## tantalum (P4_2/mnm), Cu hopping between interstitial positions
optB86b-vdW on r2SCAN geometries results
remark: the same calculation in r2SCAN missed its lab check
energy of the highest transition state relative to the substitutional impurity: 3.09 eV